DFT results

Crystal; System; Functional; Remark; Result
breaking of the Si–Cl bond in SiCl₂(OH)-Cl by aqueous OH⁻; with 3 extra explicit water molecules and 1 M etchant, via an associative route; LC-ωPBE-D3(BJ)/SMD//B3LYP-D4; this method missed its lab check; "Δ‡G at 25 °C (greatest increase from the reactants or any preceding local minimum) 74.6 kJ mol⁻¹; lg(k/s⁻¹) per bond from Eyring theory at 25 °C and c(etchant) = 1 mol/L -0.3"
OH⁻ attack on the germanium model cluster Ge(GeH₃)₂(OH)-H in water with cleavage of the Ge–H bond; 3 additional explicit H₂O, etchant at 1 mol L⁻¹, alternative pathway (associative) rather than the lowest found; r2SCAN-D4/SMD//B3LYP-D4; "this method missed its lab check; ωB97M-V's barriers for Ge and SiGe are far above those from measured etch rates"; Δ‡G at 25 °C (greatest increase from the reactants or any preceding local minimum) 91.4 kJ mol⁻¹
aqueous reaction of HF with Si(OH)₃–NH₂ (a molecular model of silicon nitride) to cleave the Si–N linkage; with 3 extra explicit water molecules and 1 M etchant, via an associative route; ωB97M-V/SMD//B3LYP-D4; "this method missed its lab check; ωB97M-V's Si-N barriers are far below those from measured etch rates"; "Δ‡G at 25 °C (greatest increase from the reactants or any preceding local minimum) 16.5 kJ mol⁻¹; lg(k/s⁻¹) per bond from Eyring theory at 25 °C and c(etchant) = 1 mol/L 9.9"
Ge–Si oxidation reaction between HO₂⁻ and the GeH₂(SiH₃)–SiH₃ molecular cluster model of SiGe in aqueous solution; no extra waters treated explicitly, 1 molar etchant, oxidation in multiple steps; DLPNO-CCSD(T)/CBS//B3LYP-D4 plus ωB97M-V/SMD solvation; "this method missed its lab check; with so few waters the separated reactants lie too high, so the etchant seems too reactive; ωB97M-V's barriers for Ge and SiGe are far above those from measured etch rates"; "overall free-energy barrier ΔG‡ (25 °C, largest climb from the reactants or any earlier minimum, even an off-pathway one) 29.8 kJ mol⁻¹; lg(k/s⁻¹) per bond from Eyring theory at 25 °C and c(etchant) = 1 mol/L 7.6"
Si–O bond-breaking reaction with two HF in aqueous etching of SiO₂, modeled by the Si(OSiH₃)(OH)₂-OSiH₃ cluster; extra explicit H2O: 3, etchant: 1 mol/L, preassociated, mechanism: associative; PBE0-D3(BJ)/SMD//B3LYP-D4; this method missed its lab check; "Δ‡G at 25 °C (greatest increase from the reactants or any preceding local minimum) 65.6 kJ mol⁻¹; log10 of the Eyring rate constant per bond (s⁻¹) at 25 °C and 1 M preassociated etchant 1.3"
aqueous-phase scission of the Si-C linkage by HF₂⁻ in the Si(OH)₃-CH₃ cluster representing an organosilicate low-κ dielectric; with 3 extra explicit water molecules and 1 M etchant, via an associative route; LC-ωPBE-D3(BJ)/SMD//B3LYP-D4; "this method missed its lab check; B3LYP-D4 and ωB97M-V disagree, so the saddle may be misplaced"; "Δ‡G at 25 °C (greatest increase from the reactants or any preceding local minimum) 158.5 kJ mol⁻¹; lg(k/s⁻¹) per bond from Eyring theory at 25 °C and c(etchant) = 1 mol/L -15.0"
aqueous cleavage of the Si-O bond of Si(OSi(OH)3)(OH)2-OSi(OH)3 (a cluster model of SiO2) by HF; with 3 extra explicit water molecules and 1 M etchant, via an associative route; LC-ωPBE-D3(BJ)/SMD//B3LYP-D4; this method missed its lab check; "Δ‡G at 25 °C (greatest increase from the reactants or any preceding local minimum) 53.9 kJ mol⁻¹; lg(k/s⁻¹) per bond from Eyring theory at 25 °C and c(etchant) = 1 mol/L 3.3"
the aqueous cleavage of the Sc-O bond of Sc(OH)F(H2O)-OSc(OH)2(H2O) (a cluster model of Sc2O3) by HF2⁻; 3 further explicit waters, etchant at 1 mol/L, a path on which the metal first binds the new group; ωB97M-V/C-PCM//B3LYP-D4; "this method missed its lab check; the metal has fewer neighbors than in many solids, so may react far more easily than its film; the metal may hold too few waters; ωB97M-V's barriers on metals are below measured ones; forms with a further bridge, which can be much lower, were left out"; "Δ‡G at 25 °C (greatest increase from the reactants or any preceding local minimum) 63.1 kJ mol⁻¹; lg(k/s⁻¹) per bond from Eyring theory at 25 °C and c(etchant) = 1 mol/L 1.7"
aqueous cleavage of the Hf-N bond of Hf(NH2)3-NHHf(NH2)3 (a cluster model of a nitrogen-rich nitride of Hf) by H2O2 (keeping its O-O bond); alternative path (not the lowest found) with the incoming ligand adding to the metal first, 3 extra explicit waters, 1 M etchant; PBE0-D3(BJ)/SMD//B3LYP-D4; "this method missed its lab check; the metal has fewer neighbors than in many solids, so may react far more easily than its film; the metal may hold too few waters; ωB97M-V's barriers on metals are below measured ones; forms with a further bridge, which can be much lower, were left out"; Δ‡G at 25 °C (greatest increase from the reactants or any preceding local minimum) 52.2 kJ mol⁻¹
Si–Si bond cleavage by water in the Si cluster model SiH₂(OH)-SiH₃ in the aqueous phase; alternative associative route rather than the lowest found, in neat water with 3 additional explicit waters; PBE0-D3(BJ)/SMD//B3LYP-D4; this method missed its lab check; Δ‡G at 25 °C (greatest increase from the reactants or any preceding local minimum) 104.0 kJ mol⁻¹
the aqueous cleavage of the Zn-O bond of Zn(OH)(H2O)2-OZn(OH)(H2O)2 (a cluster model of an oxide of In, Ga, Zn or Sn, such as IGZO or ITO) by H2O2 (keeping its O-O bond); 3 further explicit waters, etchant at 1 mol/L, a path on which the metal first binds the new group; r2SCAN-D4/SMD//B3LYP-D4; "this method missed its lab check; the metal has fewer neighbors than in many solids, so may react far more easily than its film; the metal may hold too few waters; ωB97M-V's barriers on metals are below measured ones; forms with a further bridge, which can be much lower, were left out"; "Δ‡G at 25 °C (greatest increase from the reactants or any preceding local minimum) 26.9 kJ mol⁻¹; lg(k/s⁻¹) per bond from Eyring theory at 25 °C and c(etchant) = 1 mol/L 8.1"
aqueous Si-Si cleavage reaction between H₃PO₄ and the SiH(SiH₃)₂-SiH₃ cluster model of silicon; with 3 extra water molecules treated explicitly, 1 mol L⁻¹ etchant, direct pathway involving no adduct; ωB97M-V/SMD//B3LYP-D4; this method missed its lab check; "Δ‡G at 25 °C (greatest increase from the reactants or any preceding local minimum) 146.4 kJ mol⁻¹; lg(k/s⁻¹) per bond from Eyring theory at 25 °C and c(etchant) = 1 mol/L -12.9; log k_2 (Eyring, per bond, k_2 in M⁻¹ s⁻¹, 25 °C, infinite dilution) -12.9"
aqueous reaction in which H₂O₂ oxidizes Ge(OH)₃-H at its Ge–H bond; 3 additional explicit water molecules, 1 M etchant, stepwise oxidation; LC-ωPBE-D3(BJ)/SMD//B3LYP-D4; "this method missed its lab check; ωB97M-V's barriers for Ge and SiGe are far above those from measured etch rates"; "Δ‡G at 25 °C (greatest increase from the reactants or any preceding local minimum) 164.1 kJ mol⁻¹; lg(k/s⁻¹) per bond from Eyring theory at 25 °C and c(etchant) = 1 mol/L -16.0"
HF₂⁻-induced splitting of InF₂(H₂O)-OIn(OH)₂(H₂O) (In₂O₃ model cluster) at its In–O bond under aqueous conditions; alternative path (not the lowest found) with the incoming ligand adding to the metal first, 3 extra explicit waters, 1 M etchant; r2SCAN-D4/SMD//B3LYP-D4; "this method missed its lab check; the metal has fewer neighbors than in many solids, so may react far more easily than its film; the metal may hold too few waters; ωB97M-V's barriers on metals are below measured ones; forms with a further bridge, which can be much lower, were left out"; Δ‡G at 25 °C (greatest increase from the reactants or any preceding local minimum) 47.6 kJ mol⁻¹
aqueous cleavage of the Si-Cl bond of Si(OSiH3)3-Cl (a cluster model of SiO2 with leftover Cl) by acid hydrolysis with H3O⁺; with 3 extra explicit water molecules and 1 M etchant, via an associative route; ωB97M-V/SMD//B3LYP-D4; "this method missed its lab check; probably too high, as the hydronium must stay beside the bond"; "Δ‡G at 25 °C (greatest increase from the reactants or any preceding local minimum) 78.8 kJ mol⁻¹; lg(k/s⁻¹) per bond from Eyring theory at 25 °C and c(etchant) = 1 mol/L -1.0; log k_2 (Eyring, per bond, k_2 in M⁻¹ s⁻¹, 25 °C, infinite dilution) -1.0"
aqueous Si-Si cleavage reaction between HCl and the Si(SiH₃)₂(OH)-SiH₃ cluster model of silicon; 1 M pre-complexed etchant, +3 explicit H2O, direct reaction, no adduct formed; DLPNO-CCSD(T)/CBS//B3LYP-D4 plus ωB97M-V/SMD solvation; this method missed its lab check; "Δ‡G at 25 °C (greatest increase from the reactants or any preceding local minimum) 128.6 kJ mol⁻¹; log10 of the Eyring rate constant per bond (s⁻¹) at 25 °C and 1 M preassociated etchant -9.7"
Si–Si bond scission by OH⁻ in water for the silicon model cluster Si(OH)F₂–SiH₃; 3 additional explicit H₂O, etchant at 1 mol L⁻¹, alternative pathway (associative) rather than the lowest found; PBE0-D3(BJ)/SMD//B3LYP-D4; this method missed its lab check; Δ‡G at 25 °C (greatest increase from the reactants or any preceding local minimum) 50.1 kJ mol⁻¹
HF-induced Si–C bond rupture in Si(OH)₃-CH₂SiH₃ (a molecular model of SiC or SiCO) in aqueous media; no further explicit waters, etchant at 1 mol/L, a second alternative to the lowest path found, dissociative path; r2SCAN-D4/SMD//B3LYP-D4; this method missed its lab check; Δ‡G at 25 °C (greatest increase from the reactants or any preceding local minimum) 142.8 kJ mol⁻¹
aqueous cleavage of the In-O bond of [In(OH)3-OSi(OH)3]⁻ (a cluster model of a silicate of In) by H2O2 (keeping its O-O bond); alternative path (not the lowest found) with the incoming ligand adding to the metal first, 3 extra explicit waters, 1 M etchant; PBE0-D3(BJ)/SMD//B3LYP-D4; "this method missed its lab check; the metal has fewer neighbors than in many solids, so may react far more easily than its film; the metal may hold too few waters; ωB97M-V's barriers on metals are below measured ones; forms with a further bridge, which can be much lower, were left out"; Δ‡G at 25 °C (greatest increase from the reactants or any preceding local minimum) 39.9 kJ mol⁻¹
aqueous cleavage of the Si-H bond of Si(SiH3)3-H (a cluster model of silicon) by OH⁻ with N(CH3)4⁺; extra explicit H2O: 3, etchant: 1 mol/L, preassociated, mechanism: associative; PBE0-D3(BJ)/SMD//B3LYP-D4; this method missed its lab check; "Δ‡G at 25 °C (greatest increase from the reactants or any preceding local minimum) 72.1 kJ mol⁻¹; log10 of the Eyring rate constant per bond (s⁻¹) at 25 °C and 1 M preassociated etchant 0.2"
the aqueous oxidation of the Si-H bond of Si(OH)-H on an edge of a ten-atom cage cut from silicon and capped with H, as on a (100) face (a cluster model of silicon) by HO2⁻; 3 further explicit waters, etchant at 1 mol/L, multistep oxidation; ωB97M-V/SMD//B3LYP-D4; "this method missed its lab check; probably too high, as this functional overestimates saddles with a long O-O bond"; "Δ‡G at 25 °C (greatest increase from the reactants or any preceding local minimum) 61.2 kJ mol⁻¹; lg(k/s⁻¹) per bond from Eyring theory at 25 °C and c(etchant) = 1 mol/L 2.1; log k_2 (Eyring, per bond, k_2 in M⁻¹ s⁻¹, 25 °C, infinite dilution) 4.2"
Ga–N bond cleavage in Ga(OH)₂(H₂O)-NHGa(OH)₂(H₂O) (a cluster model of GaN) by HBr in aqueous solution; 3 more waters included explicitly, 1 mol dm⁻³ etchant with its components already associated, metal first takes up the new ligand; PBE0-D3(BJ)/SMD//B3LYP-D4; "this method missed its lab check; the metal has fewer neighbors than in many solids, so may react far more easily than its film; the metal may hold too few waters; ωB97M-V's barriers on metals are below measured ones; forms with a further bridge, which can be much lower, were left out"; "Δ‡G at 25 °C (greatest increase from the reactants or any preceding local minimum) 63.7 kJ mol⁻¹; log10 of the Eyring rate constant per bond (s⁻¹) at 25 °C and 1 M preassociated etchant 1.6"
rupture of the Si–N linkage upon NH₂O⁻ attack on SiF₃–NHSiH₃ (a molecular model of silicon nitride) in aqueous media; 3 additional explicit H₂O, etchant at 1 mol L⁻¹, alternative pathway (associative) rather than the lowest found; r2SCAN-D4/SMD//B3LYP-D4; "this method missed its lab check; rough, as a constrained structure stands in for a saddle; ωB97M-V's Si-N barriers are far below those from measured etch rates"; Δ‡G at 25 °C (greatest increase from the reactants or any preceding local minimum) 41.4 kJ mol⁻¹
Si–O bond cleavage in Si(OH)₃-OSiH₃ (a cluster model of SiO₂) by H₂SO₄ in aqueous solution; extra explicit H2O: 3, etchant: 1 mol/L, preassociated, mechanism: associative; PBE0-D3(BJ)/SMD//B3LYP-D4; this method missed its lab check; "Δ‡G at 25 °C (greatest increase from the reactants or any preceding local minimum) 69.2 kJ mol⁻¹; log10 of the Eyring rate constant per bond (s⁻¹) at 25 °C and 1 M preassociated etchant 0.7"